Computed values

| formula | case | theory | remark | result |
|---|---|---|---|---|
| 4H-silicon carbide | molybdenum substitutional on silicon, 4H polytype, charge 0, spin 1, on the quasi-cubic site of Si, about C3v symmetry, nucleus: C with 3 Si at 1.87 Å and 1 Mo at 2.07 Å, 2.07 Å from the atom with the most spin | r2SCAN on HSE06 geometries | in a test radical the isotropic part was over 25% off the all-electron value | isotropic ¹³C hyperfine coupling constant -9.93 MHz; ¹³C anisotropic hyperfine parameter b (A∥ = a + 2b) -0.18 MHz |
| reactant complex of the gas-phase protolysis V(N(CH3)2)4 + HCOOH → V(N(CH3)2)3(HCOO) + HN(CH3)2 | doublet | ωB97X-D3(BJ) | - | entropy relative to the separated reactants at 298 K and 1 bar -157.2 J/(mol K); q_Hirshfeld (first reactant fragment) 0.13 e; summed atomic spin populations Σρ_spin of the reactant 1 fragment 1.00 |
| a-As2Se3 | reaction As-As + HCl → As-Cl + H-As of one molecule with one As-As bond, at one 2.53 Å bond picked for a low product, with the attacked As bonded to 2 Se and 1 As, and the leaving As to 1 Se and 2 As at angles of 85° and 95° to the bond | transition-state theory on r2SCAN+rVV10 | not checked against measurements; a learned potential made the glass; no tunnelling or back reaction | log₁₀ A (pre-exponential factor A in s⁻¹, with zero-point correction, 25 °C) 14.5; log₁₀ of the elementary-step rate constant in s⁻¹ once the molecule has reached the bond, at 400 °C 3.5; reaction rate per bond at 400 °C in equilibrium with a gas reservoir at 1 bar (log10 of the value in s⁻¹) -4.2; log₁₀ A (pre-exponential factor A in s⁻¹, with zero-point correction, 400 °C) 13.8; log₁₀ of the elementary-step rate constant in s⁻¹ once the molecule has reached the bond, at 900 °C 7.7; reaction rate per bond at 900 °C in equilibrium with a gas reservoir at 1 bar (log10 of the value in s⁻¹) 0.4 |
| MoO2Cl2* + H* → MoO2Cl* + HCl* on Si-terminated Mo3Si(110) with a H precoverage of 14.8 per nm² | 1.35 nm² cell | rev-vdW-DF2 | this method missed its lab check on clean surfaces' barriers; the layer rearranges into a higher form than its reference, and a lower one may exist | coverage-induced shift of the transition-state energy from its clean-surface value, both relative to the gas phase 0.36 eV |
| EtCp ligand dissociation, Al(CH3CH(CH2)CH3)2(EtCp)* → Al(CH3CH(CH2)CH3)2* + (EtCp)*, on the Al-terminated NiAl(100) surface | - | rev-vdW-DF2 | this method puts whole depositions too far uphill; a bond is so stretched that an adsorbate may be little more than its pieces; an adsorbate's ring lies on the surface, and has nearly left its metal | ΔE of reaction with adsorbates at infinite separation -0.90 eV |
| third transition state in the aqueous cleavage of the Hf-O bond of Hf(OH)3-OSi(OH)3 (a cluster model of a silicate of Hf) by HCl | 3 further explicit waters, etchant at 1 mol/L, its parts already together, a path on which the metal first binds the new group; at this point: Hf-O breaks | ωB97M-V/SMD//B3LYP-D4 | - | WBI(Hf–O_leaving) 0.13; q_IAO(central Hf) 1.65 e; leaving O atom charge (IAO) -0.89 e |
| ferroelectric o-phase (Pca21) Hf0.5Zr0.5O2 (001) layer between two grounded Ti-terminated TiN (111) contacts | 8 cation planes thick, ordered alloy, rock-salt TiN strained to fit the film, abrupt single-domain model, polarization counted from cubic fluorite, polarized from bottom to top, with one added O atom in the top electrode, one per 79 Å², neutral cell, planes counted from the interface that the polarization points away from | r2SCAN+rVV10 | not checked against measurements; an electrode reconstructed; the defect may be spread over several sites; the film became distorted at an interface | DOS(E_F) of cation plane 7 0.055 per eV per cation; DOS(E_F) of cation plane 8 0.26 per eV per cation |
| amorphous In-Zn-O with In:Zn = 1:5 | Zn atom (bonded to 4 O at 1.93 to 2.28 Å), defect-free, quenched sample 4 | r2SCAN with semicore states | such values missed their lab check; a learned potential made the glass | ⁶⁷Zn quadrupole coupling constant (C_Q) 25.5 MHz |
| one adsorbed H atom on the bare (110) surface of InAs | - | r2SCAN+rVV10 | this method missed its lab check on barriers; the search for paths was incomplete; the program warned about an electronic state | adatom migration barrier for hopping in the second most favorable direction 1.190 eV |
| the reaction AlH3(N(CH3)3)* → AlH3* + N(CH3)3* on Al/Ir-terminated IrAl(110) precovered with 2.9 PF3 per nm² | 1.02 nm² cell | harmonic transition-state theory on rev-vdW-DF2 | this method missed its lab check on clean surfaces' barriers; only an estimate, as no saddle converged; may be too fast, as any rise to the separated fragments isn't counted | log10 of the unblocked reaction probability per gas-surface encounter at 300 °C (no blocking by the layer) 0.0 |
| one Pt adatom at the triangular-microfaceted B step of the Pd(111) surface | - | r2SCAN+rVV10 | the adatom is metastable, as it's lower once it enters or rearranges the surface; the slab's magnetism may be an artefact | E_step − E_terrace (adatom at the lower step edge) -1.023 eV |
| gaseous CrO2(NMe2)2 | name: bis(dimethylamido)dioxochromium | binary-encounter-Bethe (BEB) theory on G0W0 levels//ωB97X-D3(BJ) | not checked against measurements | total electron-impact ionization cross section at 10 eV 0.304 Å²; total electron-impact ionization cross section at 12 eV 0.958 Å²; total electron-impact ionization cross section at 15 eV 2.97 Å²; total electron-impact ionization cross section at 20 eV 7.83 Å²; total electron-impact ionization cross section at 30 eV 15.2 Å²; total electron-impact ionization cross section at 50 eV 21.7 Å² |